Computed values

Compound; Symmetry; Case; Theory; Remark; Result
SrAl2H2; -; (11-20) film, about 14 Å thick, with Cl for the outermost H; v2-sregTM; -; N(E) within ~0.2 eV of EF 0.194 states/eV per atom
ScZrRuCo; F-43m; -; LDA; -; "N(E) within ~0.2 eV of EF 0.531 states/eV per atom; mean Fermi velocity ⟨vF⟩ 3.523 10⁵ m/s"
Ir3Ga2Al; P4/mmm; (110) surface plane, 8.5 Å thick film; optB88-vdW; doubtful; N(E) within ~0.2 eV of EF 0.458 states/eV per atom
AgSbSe3; C2/m; -; HSE; -; N(E) within ~0.2 eV of EF 0.454 states/eV per atom
ZrCoC; P-62m; (10-10) surface, 5.1 Å film; HSE; doubtful: the cells may be in different spin or electronic states, so their differences needn't come from the stated change; "N(E) within ~0.2 eV of EF 0.191 states/eV per atom; spin polarisation of the electronic states near the Fermi level -0.98 %; largest atomic spin magnetic moment 2.047 Bohr magnetons"
Ca4Sb2N; I4/mmm; (100) surface plane, 7.1 Å thick film; HSE; -; N(E) within ~0.2 eV of EF 0.513 states/eV per atom
YNi4P2; P42/mnm; (001) surface, 8.9 Å film; MVS; -; N(E) within ~0.2 eV of EF 0.806 states/eV per atom
SrCa3Rh; P-1; -; SCAN+rVV10; -; N(E) within ~0.2 eV of EF 0.602 states/eV per atom
Mo2Pd3; -; (001) film, about 10 Å thick ({100} on the underlying cubic axes), with Ni for the outermost Pd; LDA; -; N(E) within ~0.2 eV of EF 1.099 states/eV per atom
Ti2PdCu2; P4/nmm; (110) surface plane, 4.5 Å thick film; r²SCAN; -; N(E) within ~0.2 eV of EF 0.758 states/eV per atom
VP4; -; film, in (001) orientation,, ca. 8 Å thick; LDA; -; N(E) within ~0.2 eV of EF 0.594 states/eV per atom
Ti2In3; P4/m; (100) surface, 10.1 Å film; HSEsol; -; N(E) within ~0.2 eV of EF 0.522 states/eV per atom
SmTiGe; I4/mmm; -; HSE; -; "N(E) within ~0.2 eV of EF 0.373 states/eV per atom; spin polarisation of the electronic states near the Fermi level 45.75 %; largest atomic spin magnetic moment 5.404 Bohr magnetons"
Ta2Rh2In; I4/mmm; (001) surface plane, 8.4 Å thick film; r²SCAN+SOC; -; N(E) within ~0.2 eV of EF 1.072 states/eV per atom
Ca4AuZn; P4/mmm; -; rev-vdW-DF2; -; N(E) within ~0.2 eV of EF 0.845 states/eV per atom
TaWMo2C4; P3m1; -; r²SCAN; -; N(E) within ~0.2 eV of EF 0.325 states/eV per atom
Zr3AlN; -; (110) film, about 10 Å thick; HISS; -; N(E) within ~0.2 eV of EF 0.536 states/eV per atom
Sn4SbP2; R-3m; -; GGA-PBEsol; -; "N(E) within ~0.2 eV of EF 0.370 states/eV per atom; Voigt–Reuss–Hill shear modulus 28.15 GPa; E_Hill 72.49 GPa; elastic stiffness constant C11 91.27 GPa; elastic stiffness constant C12 36.51 GPa; elastic stiffness constant C13 43.98 GPa"
ScHfAg; -; film, in (001) orientation,, t_film ≈ 12 Å, surface ∥ parent {001}_tet, Li replacing the outermost Sc; SOGGA; -; N(E) within ~0.2 eV of EF 0.983 states/eV per atom
Mg2Y3Au3In; Amm2; -; HSE; -; N(E) within ~0.2 eV of EF 0.551 states/eV per atom
NbRu3Ge2; P4/mmm; -; TASK; -; N(E) within ~0.2 eV of EF 0.547 states/eV per atom
Nb2Mo3; C2/m; -; GGA-PBEsol; -; N(E) within ~0.2 eV of EF 0.570 states/eV per atom
Mg6Rh2Pd; P-3m1; -; MS-B86bl; -; N(E) within ~0.2 eV of EF 0.271 states/eV per atom
Co4Pt5Cu; P4/mmm; (110) surface, 7.6 Å film; HSE; -; "N(E) within ~0.2 eV of EF 0.315 states/eV per atom; spin polarisation of the electronic states near the Fermi level -26.77 %; largest atomic spin magnetic moment 2.560 Bohr magnetons"
Ti2MnTe6; C2/m; -; LDA; -; "N(E) within ~0.2 eV of EF 0.500 states/eV per atom; spin polarisation of the electronic states near the Fermi level 32.84 %; largest atomic spin magnetic moment 3.616 Bohr magnetons"
TiTa2W2Mo4; C2/m; (001) surface plane, 13.4 Å thick film; r²SCAN+SOC; -; N(E) within ~0.2 eV of EF 0.646 states/eV per atom
TaW2Mo2; R-3m; -; GGA-PBEsol; -; N(E) within ~0.2 eV of EF 0.426 states/eV per atom
RhAuIn4; P4/mmm; (101) surface plane, 7.4 Å thick film; HSEsol; doubtful; N(E) within ~0.2 eV of EF 0.403 states/eV per atom
CaLaPt4In2; P-6m2; (11-20) surface plane, 4.6 Å thick film; r²SCAN; -; N(E) within ~0.2 eV of EF 0.518 states/eV per atom
TiTaMoIr; -; (110) film, about 9 Å thick, with Co for the outermost Ir; r²SCAN; -; N(E) within ~0.2 eV of EF 0.690 states/eV per atom
HfTa2TiSe8; Cm; sheet, 2 layers; HSE06+D3(BJ); -; N(E) within ~0.2 eV of EF 0.340 states/eV per atom
Ti5Rh4Pt; P4/mmm; -; LDA; -; N(E) within ~0.2 eV of EF 1.171 states/eV per atom